Calculated properties

Within DFT (PBE), Ir2TaGa (P63/mmc) is found to have a magnetization M of 0.00 μB per atom.
AgFe2O4 (C2/m) was studied in r2SCAN+U, where its magnetization M equals 0.71 μB per atom.
Co2MnFe2TiO8 (C2/m) was studied in r2SCAN+U, where its magnetization M equals 0.07 μB per atom.
Within DFT (PBE), Nd3CoNi2Ga3 (P-62m) (remark: 4f moments left out) is found to have a magnetization M of 0.00 μB per atom.
Within r2SCAN+rVV10, MnCuP (P4/nmm) is found to have a magnetization M of 0.00 μB per atom.
(SBr3)(SO3Cl) (P-1) was studied in r2SCAN+D4, where its magnetization M equals 0.00 μB per atom.
Within HSE06 hybrid DFT, Ca2MgSi2O7 (P-421m) is found to have a magnetization M of 0.00 μB per atom.
Within r2SCAN+U, Cs3MnF5 (P63/mcm) is found to have a magnetization M of 0.00 μB per atom.
Na2Lu2FeO5 (C2/m) was studied in r2SCAN+U, where its magnetization M equals 0.00 μB per atom.
Within DFT (PBE), LuY(BO3)2 (R-3) is found to have a magnetization M of 0.00 μB per atom.
Within r2SCAN meta-GGA, Li10Hg2O7 (Fmm2) is found to have a magnetization M of 0.00 μB per atom.
AgTeAt (P4_1) was studied in r2SCAN meta-GGA, where its magnetization M equals 0.00 μB per atom.
Na2PdF4 (P21/c) was studied in r2SCAN meta-GGA, where its magnetization M equals 0.00 μB per atom.
Within r2SCAN+rVV10, PbLuO2F (Pnma) is found to have a magnetization M of 0.00 μB per atom.
Within r2SCAN meta-GGA, NaFeP (P4/nmm) is found to have a magnetization M of 0.00 μB per atom.
Within r2SCAN+rVV10, CsAu3O2 (P-3m1) is found to have a magnetization M of 0.00 μB per atom.